Task: estimate the r2SCAN result for perovskite lanthanum tungsten nitride.
Answer: effective mass of conduction electrons within the a–b plane 1.1 m_0 and electron m* (∥ c) 0.96 m_0

Q: What does r2SCAN give for Ag3PSe4 (Pmn21)?
A: The electron m* (∥ a) is 0.17 m_0, the effective mass of electrons along the crystallographic b axis is 0.20 m_0 and the electron m* (∥ c) is 0.23 m_0.